DFT results

rSCAN predicts that In2B2AsP3 (#156) (remark: doubtful: it includes the strain energy of another functional's geometry) has a formation energy of 0.05 eV/atom.
PBEsol predicts that Pt4SiGe3 (#160) (in the Sn4SiGe3 lattice) (remark: doubtful: a control may not isolate what it is meant to, or may not be quite as described; without LO-TO splitting) has a highest zone-center phonon of 291 cm-1.